Simulation summary

r2SCAN run on A15 Nb₃Ga, Ga and Nb on each other's sites, charge: 0 finished: energy required to interchange two atoms on nearby lattice sites = -0.09 eV
r2SCAN run on CrB-type NiB, B and Ni on each other's sites, charge: 0 finished: energy required to interchange two atoms on nearby lattice sites = 2.88 eV
r2SCAN run on hexagonal YPdAl (P6̄2m, No. 189), Al and Pd on each other's sites, charge: 0 finished: energy required to interchange two atoms on nearby lattice sites = 0.94 eV
r2SCAN+rVV10 run on BaCuSb (P63/mmc), Cu and Sb on each other's sites, charge: 0 finished: energy required to interchange two atoms on nearby lattice sites = 2.46 eV
r2SCAN run on FeIr₃ (Pm3̄m, No. 221), Fe and Ir on each other's sites, charge: 0 finished: energy required to interchange two atoms on nearby lattice sites = 0.14 eV
r2SCAN run on Al₇BN₈ (Cm, No. 8), Al and B on each other's sites, charge: 0 finished: energy required to interchange two atoms on nearby lattice sites = -0.96 eV
r2SCAN run on chalcopyrite ZnSiAs₂, Si and Zn on each other's sites, charge: 0 finished: energy required to interchange two atoms on nearby lattice sites = 1.16 eV
r2SCAN+U+rVV10 run on VMoO₅ (P4/n, No. 85), Mo and V on each other's sites, charge: 0 finished: energy required to interchange two atoms on nearby lattice sites = 0.24 eV